Calculated properties

We ran hybrid DFT (HSE06) on a P_{O} center (site 1 of 14) in lanthanum disilicate [P1, no. 1] (1 in 28) and found that its lattice constant a is 6.738 Å, its lattice constant b is 7.140 Å, its lattice constant c is 7.115 Å, its mean distance from the doped site to its nearest neighbour is 2.140 Å and its change in volume per atom is 2.947 %. We ran BEEF-vdW on the Ni8Co4Fe(001) surface [C2/m, no. 12] (10.1 Å film) and found that its density of states within about 0.2 eV of the Fermi level is 1.148 states/eV per atom, its spin polarisation near the Fermi level is -72.16 % and its largest spin moment on one atom is 2.629 μB. When a neutral V_{Sr} center in GaIrSr2O6 [C2/m, no. 12] (30-atom cell, from the pure elements) is calculated with vdW-DF2 (remark: doubtful: it includes the strain energy of another functional's geometry), the formation energy is 7.27 eV. We ran DFT (r2SCAN) on AlPd6Mn [P4/mmm, no. 123] and found that its density of states within about 0.4 eV of the Fermi level is 0.744 states/eV per atom, its spin polarisation near the Fermi level is -4.36 % and its largest spin moment on one atom is 4.225 μB. We ran rev-vdW-DF2 on TiSn3S7Se [Pm] and found that its density of states within about 0.4 eV of the Fermi level is 0.144 states/eV per atom. When the La2Ca3(11-20) surface [R-3m, no. 166] (7.5 Å film) is calculated with DFT (r2SCAN), the mean distance to the nearest neighbour is 3.593 Å, the distance between the film's outermost nuclei is 5.831 Å and the shortest distance between two atoms is 3.157 Å. We ran DFT (PBEsol) on Re substituting for Ge in β-MoGe2 [I4/mmm] (1 in 18) and found that its substitution energy is 3.00 eV. When a neutral V_{Ge} center in Rb2GeCl4Br2 [I4/mmm, no. 139] (36-atom cell) is calculated with DFT (r2SCAN), the mean outward shift of the defect site's first shell of neighbours is -0.056 Å and the largest shift of a host atom is 1.131 Å.